DFT results

[DFT (PBE)] Mn2AlB2 MAB phase (1 0 0) surface, t_film = 10.1 Å: vacuum work function = 4.51 eV
[MS2] GaBi intermetallic (#129), (1 0 0)-oriented surface, t_film = 7.0 Å: vacuum work function = 4.33 eV
[DFT-LDA] PdAl2 (Fm-3m), (311) surface, 5.3 Å film: vacuum work function = 4.62 eV
[DFT (PBE)] gamma-TiCu (0 0 1) surface (#129), t_film = 11.7 Å: vacuum work function = 4.17 eV
[r2SCAN+SOC] AgCuIn4 (Cmme), (110) surface, 9.4 Å film: vacuum work function = 4.14 eV
[DFT-LDA] hafnium titanium selenide (HfTiSe4) (#12), nanosheet, 1L: vacuum work function = 5.49 eV
[DFT (PBEsol)] CoCuSn2 intermetallic (#164), (11-20)-oriented surface, t_film = 4.0 Å: vacuum work function = 4.52 eV
[r2SCAN meta-GGA] titanium vanadium silicide (TiVSi4) (#13), (0 0 1)-oriented surface, t_film = 8.1 Å: vacuum work function = 4.17 eV
[r2SCAN meta-GGA] chromium boride (CrB), (001) slab, thickness: approx. 7 Å (remark: doubtful): vacuum work function = 4.56 eV
[DFT (PBEsol)] zirconium titanium platinum silicide (ZrTiPt2Si2) (#31), (1 0 0)-oriented surface, t_film = 5.8 Å: vacuum work function = 4.52 eV
[WC] CsCl-type TiZn (1 1 0) surface, t_film = 10.9 Å: vacuum work function = 4.30 eV
[revPBE] HfZr3 intermetallic (#194), (0001)-oriented surface, t_film = 7.6 Å: vacuum work function = 4.18 eV
[DFT (PBE)] InPb4Te5 (I4/mmm), (110) surface, 9.6 Å film: vacuum work function = 4.28 eV
[r2SCAN meta-GGA] niobium phosphide (NbP) (#109), (1 1 0)-oriented surface, t_film = 3.5 Å: vacuum work function = 4.30 eV
[PBE+D3(BJ)] Hf2Te3S3 (#6), nanosheet, 1L: vacuum work function = 4.80 eV
[r2SCAN meta-GGA] LaNi2Si2 (I4/mmm), (100) surface, 6.1 Å film: vacuum work function = 3.78 eV